Computed values

r²SCAN+rVV10 run on Sc4HO2 in P-42m, No. 111, (211) slab finished: specific surface energy = 1.1 J m⁻²
r2SCAN run on Sc3AsSe2 in C2/c, No. 15, (10-1) slab finished: specific surface energy = 0.6 J m⁻²
Boltzmann transport at a constant relaxation time (r²SCAN's bands fitted to HSE06's, with spin-orbit coupling) run on ordered ScSe0.5S0.5 in R3m, No. 160 finished: S (undoped, T = 300 K) = -45 μV/K, conductivity effective mass at an electron concentration of 10²⁰ cm⁻³ and 300 K = 0.28 m₀, Seebeck coefficient at room temperature and an electron concentration of 10²⁰ cm⁻³ in the constant relaxation time approximation = -50 μV/K, conductivity effective mass at a hole concentration of 10²⁰ cm⁻³ and 300 K = 0.43 m₀, Seebeck coefficient at room temperature and a hole concentration of 10²⁰ cm⁻³ in the constant relaxation time approximation = -28 μV/K, Fermi surface complexity factor at room temperature for an electron concentration of 10²⁰ cm⁻³ = 7.5
HSE06 run on rubidium zinc indium phosphide RbZnIn2P3 in Ama2, No. 40 finished: calculated band gap Eg = 1.1 eV
HSE06 run on In6WO12 in R-3 finished: calculated smallest direct band-gap energy Eg,dir = 3.78 eV, bandgap calculated with spin–orbit coupling (SOC) = 3.71 eV, volumetric mass density = 7.58 g/cm³, formation energy ΔEcp relative to the most competing phases = 30 meV/atom
HSE06 run on Ti2CoBiSr2O9 in P3c1, No. 158 finished: calculated band gap Eg = 4.0 eV
Boltzmann equation in r²SCAN+rVV10 run on Mg3Cd5Se16 in R-3, temperature: 300 finished: average lattice thermal conductivity at room temperature from the Boltzmann transport equation with r2SCAN = 1.50 W/m-K, smallest principal value of the lattice thermal conductivity tensor at room temperature from the Boltzmann transport equation with r²SCAN = 1.48 W/m-K, ratio of maximum to minimum directional lattice thermal conductivity at room temperature from the Boltzmann transport equation with the r2SCAN functional = 1.03, r2SCAN Boltzmann-equation mean phonon linewidth relative to frequency at room temperature = 2.98 %, Wigner coherence term as a fraction of the total lattice thermal conductivity at room temperature (r2SCAN, Boltzmann transport) = 16.95 %
r2SCAN run on ordered Hg0.5Zn0.5Te in P-4m2, No. 115 finished: κL along a at room temperature (BTE, r2SCAN) = 1.84 W/m-K, phonon thermal conductivity along b at room temperature from r²SCAN Boltzmann transport calculations = 1.84 W/m-K, c-axis lattice thermal conductivity at room temperature from the Boltzmann transport equation with r2SCAN = 1.20 W/m-K, thermal-conductivity-weighted median phonon mean free path at room temperature from r2SCAN BTE calculations = 15.7 nm, isotopically pure average lattice thermal conductivity at room temperature (r2SCAN, BTE) = 1.64 W/m-K, Γ_4ph/Γ_total of heat-carrying phonons at room temperature (r2SCAN, BTE) = 29.5 %